Relaxed structures from a DFT study of Cd on Zn's site at the threading mixed (a+c) dislocation in ZnO (P63mc)

They can include metastable forms and reference structures, such as a clean host or a free molecule. Learned potentials proposed many of the starting structures, and made any amorphous part.

The defect in the dipole's cell (CdO336Zn335, charge +2), relaxed in r2SCAN:
672
Lattice="19.4025 -19.5811 2.2742 19.1206 19.5811 -3.3933 0 0 10.4225" pbc="T T T"
O 21.901 9.297 -1.962
O 17.107 12.107 -2.016
O 23.56 12.126 -1.986
O 20.353 12.104 -1.929
O 15.622 15.001 -1.944
Zn 28.363 7.48 -1.76
O 18.91 14.916 -1.819
O 22.145 14.927 -1.813
Zn 13.822 10.281 -1.671
Zn 26.732 10.245 -1.606
O 17.666 17.728 -1.607
O 20.88 17.716 -1.601
Zn 15.47 13.076 -1.47
Zn 26.887 4.738 -1.356
Zn 25.156 7.482 -1.422
Zn 17.026 10.211 -1.431
Zn 23.516 10.258 -1.386
Zn 25.185 13.055 -1.397
Zn 18.695 7.416 -1.316
Zn 21.951 7.453 -1.282
Zn 20.281 10.226 -1.331
Zn 18.719 13.015 -1.301
Zn 21.962 13.038 -1.281
Zn 17.271 15.826 -1.179
Zn 20.515 4.662 -1.107
Zn 23.737 4.678 -1.144
Zn 20.526 15.824 -1.122
Zn 35.759 0.917 -0.971
Zn 28.89 2.092 -1.02
Zn 32.548 1.279 -0.949
Zn 25.751 1.911 -0.905
Zn 19.28 18.621 -0.889
Zn 19.354 1.9 -0.826
Zn 22.554 1.897 -0.835
Zn 30.669 -0.539 -0.741
O 32.905 4.765 -0.665
Zn 24.522 -0.891 -0.522
Zn 27.704 -0.845 -0.535
O 8.457 1.938 -0.512
O 11.655 1.882 -0.529
Zn 34.595 3.755 -0.432
O 7.222 4.703 -0.288
Zn 26.574 -3.671 -0.182
Zn 13.013 0.557 -0.214
O 10.552 4.623 -0.127
O 9.029 7.475 -0.089
O 31.713 -4.388 0.008
Zn 3.652 0.916 0.033
Zn 6.85 0.931 0.016
Zn 10.031 0.877 0.003
O 29.875 4.765 0.032
O 10.694 10.316 0.047
Zn 28.387 -6.436 0.133
Zn 29.864 -3.55 0.086
Zn 17.028 -3.749 0.15
Zn 5.587 3.734 0.245
O 12.307 7.385 0.163
O 28.267 7.527 0.205
Zn 8.836 3.717 0.307
O 13.872 10.301 0.325
Zn 31.58 3.981 0.433
O 13.956 4.403 0.351
Zn 7.365 6.541 0.431
O 26.665 10.294 0.362
Zn 31.631 -6.335 0.486
Zn 12.128 3.578 0.515
O 15.474 7.359 0.479
O 25.12 7.485 0.546
O 15.515 13.115 0.52
O 12.344 -4.736 0.65
O 26.855 4.708 0.609
Zn 10.598 6.471 0.599
Zn 29.94 6.626 0.627
O 17.06 10.232 0.557
O 20.284 10.243 0.648
O 23.486 10.284 0.587
O 25.128 13.114 0.577
Zn 15.578 -6.587 0.69
O 33.846 -1.714 0.695
O 18.721 7.403 0.67
O 21.951 7.444 0.695
O 18.728 13.057 0.682
O 21.938 13.083 0.697
O 10.743 -7.497 0.811
O 17.249 4.545 0.772
O 23.745 4.643 0.831
Zn 12.235 9.281 0.787
Zn 28.333 9.378 0.823
O 17.28 15.889 0.81
Zn 33.364 -3.635 0.905
O 20.534 4.618 0.877
Zn 13.828 6.329 0.932
O 20.504 15.883 0.86
O 35.766 1.006 1.012
O 32.572 1.35 1.023
O 28.963 1.976 0.952
Zn 13.815 12.19 0.95
Zn 14.05 -3.935 1.052
O 22.583 1.842 1.148
O 25.788 1.854 1.077
Zn 26.773 6.599 1.091
Zn 15.404 9.263 1.065
Zn 25.121 9.351 1.133
O 19.242 18.687 1.09
O 7.595 -7.472 1.195
Zn 12.423 -6.602 1.231
O 9.301 -4.694 1.224
O 30.616 -0.562 1.211
O 16.162 1.714 1.179
O 19.374 1.826 1.16
Zn 28.494 3.85 1.173
Zn 17.078 6.47 1.249
Zn 18.658 9.296 1.246
Zn 17.073 12.102 1.206
Zn 15.582 14.947 1.248
Zn 23.578 6.537 1.324
Zn 21.908 9.324 1.272
Zn 20.337 12.101 1.301
Zn 23.564 12.129 1.252
Zn 10.818 -9.353 1.41
O 27.711 -0.919 1.437
Zn 35.513 -0.918 1.414
Zn 15.582 3.625 1.354
Zn 20.346 6.522 1.371
Zn 18.881 14.886 1.402
Zn 22.123 14.905 1.419
O 6.207 -4.639 1.48
O 11.328 -1.959 1.527
O 21.341 -0.964 1.491
O 24.547 -0.956 1.459
Zn 25.367 3.741 1.479
O 34.523 3.878 1.523
O 14.92 -1.379 1.557
O 18.12 -1.024 1.556
Zn 32.501 -0.635 1.586
Zn 18.899 3.724 1.55
Zn 22.159 3.734 1.577
Zn 17.642 17.665 1.622
Zn 20.85 17.678 1.627
Zn 9.252 -6.582 1.715
O 8.168 -1.829 1.667
O 12.964 0.58 1.741
Zn 10.95 -3.847 1.778
O 23.345 -3.751 1.775
O 26.606 -3.743 1.806
O 4.968 -1.836 1.758
Zn 27.451 1.01 1.782
Zn 30.699 1.509 1.795
Zn 34.233 1.96 1.816
O 20.128 -3.762 1.859
Zn 17.821 0.904 1.923
Zn 20.993 0.944 1.892
Zn 24.208 0.952 1.856
O 20.14 -14.889 2.039
O 23.359 -14.884 1.959
O 21.902 -6.548 2.03
O 25.146 -6.537 1.999
O 10.049 0.947 1.976
O 3.677 0.958 2.014
O 6.881 0.979 1.996
O 21.901 -12.116 2.114
O 25.148 -12.098 2.081
O 23.569 -9.327 2.097
O 26.832 -9.301 2.136
O 28.417 -6.481 2.122
O 16.961 -3.885 2.11
Zn 7.825 -3.718 2.1
O 29.933 -3.635 2.08
Zn 14.851 0.632 2.106
O 20.339 -9.345 2.211
O 18.69 -6.596 2.228
Zn 4.632 -3.724 2.237
Zn 22.958 -1.852 2.202
Zn 26.16 -1.84 2.195
Zn 29.391 -1.703 2.178
O 5.611 3.776 2.23
Zn 19.851 -18.692 2.348
O 16.978 -14.832 2.253
O 18.69 -12.096 2.293
Zn 19.764 -1.861 2.27
Zn 13.051 -1.461 2.346
O 31.379 3.675 2.278
O 8.878 3.774 2.298
Zn 16.586 -1.974 2.374
Zn 9.827 -0.975 2.353
Zn 6.586 -0.922 2.436
O 7.385 6.574 2.415
Zn 21.767 -15.877 2.548
O 17.111 -9.335 2.49
O 31.679 -6.332 2.494
Zn 21.761 -4.649 2.521
Zn 24.976 -4.632 2.484
Zn 3.364 -0.938 2.482
O 12.208 3.667 2.52
O 15.481 -12.082 2.633
Zn 28.254 -4.563 2.596
Zn 33.056 4.641 2.596
O 10.638 6.501 2.587
O 29.855 6.527 2.594
Zn 18.584 -15.896 2.674
Zn 23.536 -13.056 2.678
Zn 25.202 -10.235 2.73
Zn 23.537 -7.445 2.672
Zn 26.779 -7.408 2.709
O 15.485 -6.548 2.654
Zn 18.627 -4.698 2.707
Zn 11.733 1.741 2.69
Zn 2.077 1.854 2.737
Zn 5.282 1.883 2.708
Zn 8.492 1.874 2.72
Zn 20.323 -13.075 2.779
Zn 21.982 -10.267 2.773
Zn 28.441 -10.228 2.828
Zn 20.349 -7.475 2.794
O 12.276 9.282 2.784
O 28.262 9.317 2.79
O 13.915 -9.311 2.912
Zn 30.024 -7.361 2.907
O 13.842 -3.671 2.903
O 33.413 -3.57 2.914
Zn 7.238 4.676 2.936
O 13.881 6.32 2.935
O 13.876 12.184 2.946
Zn 17.151 -13.042 3.035
Zn 18.779 -10.259 2.968
O 12.309 -12.055 3.116
Zn 17.163 -7.474 3.093
Zn 31.604 -4.412 3.065
O 28.361 3.705 3.141
Zn 10.537 4.584 3.083
O 26.701 6.519 3.06
Zn 9.007 7.471 3.129
O 15.448 9.241 3.06
O 25.084 9.314 3.103
O 12.331 -6.51 3.198
Zn 15.504 -4.662 3.203
O 17.113 6.426 3.238
O 18.679 9.275 3.23
O 21.901 9.298 3.249
O 17.106 12.108 3.198
O 23.56 12.126 3.225
Zn 15.592 -10.251 3.32
Zn 30.053 4.7 3.281
O 23.54 6.48 3.298
Zn 10.651 10.32 3.263
O 20.353 12.105 3.282
O 15.622 14.993 3.25
O 10.731 -9.284 3.376
O 35.468 -0.854 3.39
O 15.646 3.541 3.361
O 20.343 6.475 3.351
Zn 12.245 7.377 3.371
O 18.906 14.918 3.389
O 22.143 14.928 3.397
Zn 13.991 -12.996 3.482
O 32.415 -0.595 3.548
O 18.907 3.653 3.54
O 25.291 3.655 3.453
Zn 13.847 4.406 3.532
Zn 28.364 7.481 3.45
Zn 13.823 10.282 3.544
Zn 14.005 -7.473 3.562
O 22.125 3.66 3.559
Zn 26.732 10.246 3.604
O 17.657 17.727 3.607
O 20.875 17.717 3.609
O 9.167 -6.504 3.682
O 10.811 -3.71 3.741
Zn 15.416 7.352 3.691
Zn 15.467 13.072 3.749
Zn 12.408 -10.22 3.776
O 24.138 0.867 3.838
O 27.354 0.916 3.769
O 30.61 1.352 3.765
O 34.225 2.086 3.79
Zn 25.155 7.483 3.789
Zn 17.025 10.21 3.779
Zn 23.515 10.258 3.825
Zn 25.185 13.056 3.814
Zn 12.517 -4.682 3.901
Zn 33.823 -1.847 3.882
O 17.776 0.829 3.9
O 20.945 0.864 3.872
Zn 26.885 4.741 3.855
Zn 18.694 7.417 3.895
Zn 21.95 7.454 3.929
Zn 20.28 10.227 3.879
Zn 18.719 13.017 3.909
Zn 21.962 13.039 3.93
Zn 17.212 4.602 3.981
Zn 17.267 15.824 4.037
Zn 10.841 -7.456 4.058
O 7.741 -3.637 4.072
O 14.769 0.576 4.065
Zn 20.513 4.663 4.104
Zn 23.734 4.68 4.067
Zn 20.523 15.824 4.087
O 4.581 -3.659 4.214
O 19.708 -1.937 4.247
O 22.907 -1.923 4.181
O 26.11 -1.915 4.173
O 29.294 -1.833 4.156
Zn 35.749 0.905 4.238
Zn 28.88 2.097 4.188
O 19.865 -18.638 4.33
O 16.583 -2.104 4.35
O 12.96 -1.324 4.308
O 9.738 -0.885 4.34
Zn 32.545 1.283 4.262
Zn 25.742 1.918 4.304
Zn 19.274 18.62 4.321
Zn 7.633 -7.46 4.44
O 6.519 -0.85 4.417
Zn 16.148 1.855 4.391
Zn 19.351 1.901 4.385
Zn 22.549 1.899 4.376
O 21.777 -15.833 4.528
Zn 9.331 -4.723 4.471
O 21.696 -4.695 4.495
O 24.937 -4.672 4.466
O 3.316 -0.874 4.462
Zn 30.658 -0.52 4.485
O 32.906 4.764 4.548
O 18.57 -15.833 4.649
O 23.509 -7.454 4.649
O 28.245 -4.607 4.583
O 23.538 -13.023 4.657
O 21.955 -10.25 4.747
O 25.203 -10.219 4.711
O 26.785 -7.414 4.696
O 18.527 -4.76 4.673
Zn 6.197 -4.66 4.72
Zn 21.315 -0.893 4.718
Zn 24.508 -0.89 4.688
Zn 27.668 -0.823 4.674
O 2.03 1.909 4.715
O 5.241 1.935 4.688
O 8.456 1.936 4.699
O 11.654 1.88 4.682
O 20.303 -13.038 4.753
O 28.465 -10.217 4.817
O 20.286 -7.488 4.763
Zn 11.251 -2.077 4.767
Zn 14.893 -1.3 4.789
Zn 18.102 -0.913 4.779
Zn 34.596 3.752 4.78
O 18.725 -10.25 4.936
O 30.068 -7.366 4.905
Zn 8.129 -1.878 4.897
O 7.22 4.699 4.923
O 17.098 -13.002 5
Zn 23.317 -3.688 5.001
Zn 26.552 -3.671 5.027
Zn 4.934 -1.871 4.988
Zn 13.012 0.556 4.998
Zn 18.289 -17.734 5.097
O 17.067 -7.511 5.06
O 31.685 -4.397 5.121
Zn 20.127 -3.683 5.091
O 10.551 4.619 5.084
O 9.024 7.465 5.122
Zn 23.395 -14.913 5.192
Zn 25.128 -6.487 5.227
O 15.341 -4.773 5.156
Zn 29.826 -3.535 5.151
Zn 3.65 0.915 5.244
Zn 6.849 0.93 5.228
Zn 10.03 0.876 5.215
O 29.877 4.766 5.243
Zn 20.201 -14.929 5.279
Zn 25.156 -12.098 5.311
O 15.506 -10.272 5.286
Zn 23.579 -9.301 5.331
Zn 21.908 -6.497 5.265
O 10.681 10.288 5.258
O 13.888 -13.049 5.445
Zn 21.938 -12.12 5.352
Zn 26.817 -9.279 5.361
Zn 28.377 -6.431 5.358
Zn 17.026 -3.749 5.361
O 12.306 7.377 5.373
O 28.268 7.528 5.416
Zn 17.075 -14.893 5.499
Zn 18.76 -12.113 5.536
Zn 20.378 -9.322 5.452
O 13.893 -7.52 5.526
Zn 18.729 -6.543 5.472
Zn 5.584 3.732 5.457
Zn 8.835 3.715 5.518
O 13.879 10.281 5.539
Zn 31.627 -6.358 5.642
Zn 31.579 3.978 5.643
O 13.956 4.4 5.562
Zn 7.361 6.536 5.644
O 26.666 10.294 5.573
O 12.316 -10.27 5.741
Zn 17.181 -9.348 5.734
Zn 12.128 3.576 5.726
O 15.476 7.351 5.689
O 15.513 13.11 5.74
O 26.853 4.71 5.821
Zn 10.596 6.467 5.809
Zn 29.941 6.627 5.838
O 25.12 7.486 5.758
O 17.062 10.228 5.767
O 23.486 10.284 5.798
O 25.129 13.114 5.788
Zn 15.575 -12.134 5.878
Zn 15.577 -6.585 5.901
O 12.344 -4.734 5.861
O 33.83 -1.702 5.879
O 18.722 7.402 5.881
O 21.951 7.444 5.906
O 20.285 10.242 5.859
O 18.731 13.053 5.893
O 21.94 13.082 5.908
O 10.743 -7.496 6.022
O 17.249 4.542 5.983
O 23.742 4.645 6.042
Zn 12.234 9.273 5.996
Zn 28.334 9.378 6.034
O 17.309 15.887 6.024
Zn 33.386 -3.627 6.079
O 20.532 4.618 6.088
Zn 13.828 6.325 6.143
O 20.515 15.884 6.07
Zn 14.005 -9.362 6.158
O 35.763 1.003 6.221
O 32.571 1.353 6.234
O 28.957 1.981 6.161
Zn 13.813 12.171 6.171
Zn 14.05 -3.931 6.264
O 25.778 1.862 6.287
Zn 26.774 6.601 6.303
Zn 15.411 9.253 6.277
Zn 25.122 9.352 6.345
O 19.254 18.69 6.3
Zn 12.418 -12.115 6.362
O 7.595 -7.471 6.406
Zn 12.423 -6.6 6.442
O 9.301 -4.693 6.435
O 30.608 -0.544 6.435
O 16.161 1.712 6.391
O 19.371 1.825 6.371
O 22.578 1.844 6.359
Zn 28.494 3.855 6.384
Zn 17.077 12.097 6.415
Zn 17.08 6.466 6.461
Zn 23.578 6.539 6.536
Zn 18.66 9.294 6.458
Zn 21.909 9.323 6.484
Zn 20.34 12.099 6.513
Zn 23.566 12.128 6.464
Zn 15.615 14.942 6.476
Zn 10.818 -9.352 6.621
O 27.666 -0.887 6.643
Zn 35.498 -0.923 6.622
Zn 15.582 3.624 6.566
Zn 20.346 6.521 6.583
Zn 18.9 14.88 6.616
Zn 22.13 14.903 6.631
O 6.206 -4.638 6.691
O 11.327 -1.959 6.738
O 21.332 -0.964 6.702
O 24.529 -0.951 6.668
Zn 25.364 3.748 6.693
O 34.523 3.877 6.736
O 14.917 -1.382 6.767
O 18.115 -1.024 6.767
Zn 32.497 -0.632 6.801
Zn 18.899 3.723 6.762
Zn 22.158 3.735 6.789
Zn 17.656 17.666 6.83
Zn 20.857 17.677 6.838
Zn 9.252 -6.582 6.926
O 8.167 -1.829 6.878
Zn 10.95 -3.847 6.989
O 23.326 -3.75 6.985
O 26.556 -3.735 7.016
O 4.966 -1.835 6.969
O 12.963 0.581 6.952
Zn 27.439 1.035 7.002
Zn 30.697 1.518 7.007
Zn 34.234 1.959 7.028
O 18.234 -17.668 7.073
O 20.12 -3.762 7.07
O 29.74 -3.567 7.112
Zn 17.819 0.904 7.135
Zn 20.989 0.945 7.105
Zn 24.202 0.956 7.068
O 23.357 -14.886 7.17
O 21.898 -6.55 7.241
O 25.138 -6.539 7.21
O 10.048 0.948 7.188
O 3.676 0.958 7.225
O 6.88 0.979 7.208
O 20.137 -14.892 7.251
O 21.899 -12.118 7.325
O 25.146 -12.101 7.292
O 23.566 -9.33 7.308
O 26.828 -9.305 7.347
O 16.958 -3.885 7.322
Zn 7.824 -3.718 7.311
Zn 14.85 0.631 7.317
O 20.338 -9.347 7.422
O 18.688 -6.596 7.439
O 28.41 -6.473 7.35
Zn 4.631 -3.724 7.447
Zn 22.947 -1.852 7.416
Zn 26.137 -1.833 7.41
Zn 29.334 -1.664 7.369
O 5.611 3.777 7.442
O 16.977 -14.834 7.464
O 18.689 -12.097 7.504
Zn 19.757 -1.861 7.482
O 31.376 3.672 7.489
O 8.877 3.775 7.509
Zn 19.847 -18.694 7.559
O 31.678 -6.462 7.63
Zn 16.582 -1.974 7.586
Zn 13.049 -1.46 7.558
Zn 9.826 -0.974 7.564
Zn 6.585 -0.922 7.647
O 7.386 6.577 7.627
O 17.11 -9.336 7.701
Zn 21.748 -4.652 7.734
Zn 24.946 -4.637 7.7
Zn 3.361 -0.938 7.693
O 12.207 3.668 7.731
Zn 21.765 -15.879 7.76
O 15.481 -12.083 7.844
Zn 28.193 -4.55 7.811
Zn 33.054 4.639 7.806
O 10.637 6.502 7.798
O 29.854 6.525 7.805
Zn 18.581 -15.901 7.885
Zn 23.534 -13.058 7.89
Zn 25.198 -10.238 7.941
Zn 23.531 -7.449 7.883
Zn 26.77 -7.412 7.916
O 15.484 -6.55 7.865
Zn 18.622 -4.7 7.919
Zn 11.732 1.742 7.902
Zn 2.075 1.854 7.948
Zn 5.281 1.883 7.919
Zn 8.491 1.875 7.931
Zn 20.322 -13.078 7.991
Zn 21.979 -10.27 7.985
Zn 28.429 -10.242 8.043
Zn 20.345 -7.477 8.006
O 12.275 9.282 7.994
O 28.262 9.316 8.001
O 13.915 -9.312 8.124
Zn 30.015 -7.393 8.117
O 13.842 -3.671 8.116
O 33.547 -3.511 8.094
Zn 7.238 4.677 8.148
O 13.881 6.321 8.147
Zn 17.15 -13.044 8.246
Zn 18.778 -10.261 8.179
Cd 31.499 -4.322 8.195
O 13.862 12.192 8.175
O 12.31 -12.055 8.327
Zn 17.161 -7.476 8.304
Zn 10.536 4.585 8.295
O 26.701 6.516 8.271
Zn 9.008 7.473 8.342
O 15.448 9.242 8.274
O 25.084 9.313 8.314
O 12.331 -6.51 8.409
Zn 15.502 -4.664 8.415
O 28.362 3.699 8.353
O 18.679 9.275 8.442
Zn 15.591 -10.252 8.532
Zn 30.052 4.699 8.492
O 17.113 6.426 8.45
O 23.541 6.478 8.51
Zn 10.657 10.326 8.473
O 10.732 -9.284 8.587
O 35.494 -0.837 8.599
O 15.646 3.541 8.572
O 20.344 6.474 8.563
Zn 12.245 7.377 8.582
Zn 13.991 -12.997 8.693
O 25.294 3.65 8.667
Zn 13.847 4.406 8.743
Zn 14.004 -7.473 8.774
O 32.435 -0.605 8.763
O 18.908 3.652 8.752
O 22.127 3.659 8.771
O 9.168 -6.503 8.893
Zn 15.416 7.352 8.903
Zn 12.408 -10.22 8.988
O 10.811 -3.709 8.952
O 27.367 0.904 8.992
O 30.615 1.34 8.976
O 34.226 2.087 9.003
Zn 12.516 -4.682 9.112
Zn 33.865 -1.831 9.12
O 17.778 0.829 9.112
O 20.949 0.864 9.085
O 24.145 0.865 9.051
Zn 17.213 4.602 9.193
Zn 10.841 -7.456 9.269
O 7.742 -3.637 9.283
O 14.77 0.575 9.276
O 4.585 -3.659 9.425
O 22.917 -1.922 9.396
O 26.13 -1.914 9.39
O 29.329 -1.88 9.374
O 19.863 -18.638 9.541
O 19.713 -1.936 9.46
O 12.961 -1.324 9.52
O 16.585 -2.104 9.562
O 9.739 -0.885 9.551
O 6.521 -0.849 9.629
Zn 16.15 1.854 9.602
O 21.776 -15.833 9.74
Zn 7.634 -7.46 9.652
Zn 9.332 -4.723 9.683
O 21.704 -4.693 9.709
O 24.954 -4.669 9.684
O 3.321 -0.873 9.673
O 28.3 -4.587 9.818
O 18.57 -15.834 9.86
O 23.538 -13.022 9.868
O 25.205 -10.217 9.922
O 23.512 -7.452 9.86
O 26.79 -7.41 9.904
O 18.53 -4.76 9.886
Zn 6.199 -4.66 9.931
Zn 21.321 -0.894 9.93
O 2.034 1.911 9.926
O 5.243 1.937 9.899
O 20.303 -13.038 9.965
O 21.956 -10.249 9.959
O 28.468 -10.211 10.033
O 20.287 -7.488 9.975
Zn 11.252 -2.077 9.979
Zn 14.894 -1.3 10.002
Zn 18.105 -0.913 9.991
O 18.726 -10.249 10.148
O 30.092 -7.354 10.124
Zn 8.13 -1.877 10.109
O 17.098 -13.002 10.211
Zn 23.326 -3.688 10.215
Zn 4.937 -1.871 10.199
Zn 18.286 -17.735 10.306
O 17.068 -7.512 10.271
Zn 20.131 -3.683 10.304
Zn 23.395 -14.913 10.403
Zn 25.131 -6.488 10.441
O 15.343 -4.774 10.368
Zn 20.2 -14.929 10.49
Zn 25.157 -12.096 10.522
O 15.506 -10.273 10.497
Zn 23.579 -9.299 10.543
Zn 21.91 -6.496 10.477
Zn 21.938 -12.119 10.564
Zn 26.817 -9.276 10.574
Zn 17.075 -14.894 10.71
O 13.888 -13.051 10.656
Zn 18.76 -12.113 10.748
Zn 20.378 -9.322 10.664
O 13.893 -7.52 10.738
Zn 18.73 -6.543 10.684
Zn 17.181 -9.349 10.945
O 12.316 -10.271 10.953
Zn 15.574 -12.135 11.089
Zn 14.005 -9.363 11.37
Zn 12.418 -12.116 11.574
O 18.242 -17.661 12.283
